bare Ir(111) surface, reaction Ru(EtCp)2 → Ru(EtCp)* + EtCp* (Ru(EtCp)2 = bis(ethylcyclopentadienyl)ruthenium) at a full inhibitor layer of (dimethylamino)trimethylsilane (bound by SiMe3(NMe2) → SiC5H14N* + ½ H2; 1.9 per nm²), less one molecule per cell,, 1.59 nm² supercell, gas pressure 10 Pa by transition-state theory on optB88-vdW//r2SCAN+rVV10 (remark: not checked against measurements; from a constrained structure, not a true saddle; the product can fall back, so it assumes a further step that takes 1 s; with estimated vibrations) → log10 of the net turnover frequency in s⁻¹ at 150 °C, neglecting competing reactions 2.6, log10 of the net turnover frequency in s⁻¹ at 250 °C, neglecting competing reactions 0.7, log10 of the net turnover frequency in s⁻¹ at 350 °C, neglecting competing reactions -1.7
bare TiN(100), reaction [C3H7O]* + Ru(tmm)(CO)3 → [C3H7O]Ru(tmm)(CO)2* + CO (Ru(tmm)(CO)3 = tricarbonyl(trimethylenemethane)ruthenium) at a full inhibitor layer of isopropanol (bound by iPrOH → C3H7O* + ½ H2; 5.0 per nm²), less one molecule per cell,, 1.78 nm² cell, gas at 10 Pa by transition-state theory on optB88-vdW//r2SCAN+rVV10 (remark: not checked against measurements; from a constrained structure, not a true saddle; its electronic state is in doubt; other bonds change too; the final products' energy is unknown; with estimated vibrations) → log10 of the net turnover frequency in s⁻¹ at 150 °C, neglecting competing reactions -38.9, log10 of the net turnover frequency in s⁻¹ at 250 °C, neglecting competing reactions -31.9, log10 of the net turnover frequency in s⁻¹ at 350 °C, neglecting competing reactions -27.1